Simulation summary

| crystal | case | method | remark | dissociation energy D_0 [eV] |
|---|---|---|---|---|
| gas-phase dissociation Ru(CO)(tBu-dad)⁻ → Ru(CO)⁻ + tBu-dad | tBu-dad: 1,4-di-tert-butyl-1,4-diazabutadiene | ωB97M-V//ωB97X-D3(BJ) | not checked against measurements | 2.49 |
| gas-phase dissociation Co(CO)(NO)(thf)⁺ → Co(CO)(thf)⁺ + NO | thf: tetrahydrofuran | ωB97M-V//ωB97X-D3(BJ) | not checked against measurements; the double hybrid and the other functionals disagree; spin-contaminated | 0.84 |
| the gas-phase dissociation BMe3(thf)⁺ → BMe2(thf)⁺ + CH3 | thf: tetrahydrofuran | ωB97M-V//ωB97X-D3(BJ) | not checked against measurements | 0.06 |
| gas-phase dissociation Se(NH2)(NEt2)⁻ → Se(NH2) + NEt2⁻ | - | ωB97M-V//ωB97X-D3(BJ) | not checked against measurements; the ion is at best metastable | 1.09 |
| gas-phase dissociation MgCp(iPr)⁺ → MgCp + iPr⁺ | - | ωB97M-V//ωB97X-D3(BJ) | not checked against measurements | 2.26 |
| the gas-phase dissociation PH2(SMe)⁺ → PH2 + SMe⁺ (rearranged) | - | ωB97M-V//ωB97X-D3(BJ) | not checked against measurements | 2.01 |
| the gas-phase dissociation Sc(OH)(OiPr)2⁻ → Sc(OH)(OiPr) + OiPr⁻ | - | ωB97M-V//ωB97X-D3(BJ) | not checked against measurements | 3.43 |
| the gas-phase dissociation BMe2(acac)⁻ → BMe2 + acac⁻ | acac: acetylacetonato | ωB97M-V//ωB97X-D3(BJ) | not checked against measurements | 3.50 |
| the gas-phase dissociation AsCl2(NiPr2)⁺ → AsCl2⁺ + NiPr2 | - | ωB97M-V//ωB97X-D3(BJ) | not checked against measurements; the ion is at best metastable | 3.14 |
| gas-phase dissociation CoCp(C2Me2)⁺ → CoCp + MeC≡CMe⁺ | C2Me2: 2-butyne | ωB97M-V//ωB97X-D3(BJ) | not checked against measurements | 4.61 |
| gas-phase dissociation Mn(OH)(Me-amd)⁺ → Mn(Me-amd)⁺ + OH | Me-amd: N,N'-dimethylacetamidinato | ωB97M-V//ωB97X-D3(BJ) | not checked against measurements | 3.10 |
| gas-phase dissociation SePhCl⁻ → SePh⁻ + Cl | - | ωB97M-V//ωB97X-D3(BJ) | not checked against measurements | 2.02 |